First-principles data

At the DFT (PBEsol) level, stannite CCdTS shows a volume of 20.8 Å3/atom.

At the DFT (PBEsol) level, Ta3WMo3 in R3m (biaxially strained by -1.5% in the (0001) plane) (remark: doubtful: the k-mesh, or the interpolation on it, may be too coarse) shows an electronic density of states near the Fermi level (within about 0.2 eV) of 0.467 states/eV per atom.

According to DFT-LDA, GaBN2 in P-6m2 has an E_f of -0.14 eV/atom.

At the B3LYP level, GaAlPSb in R3m shows a theoretical VBM–CBM gap of 1.38 eV.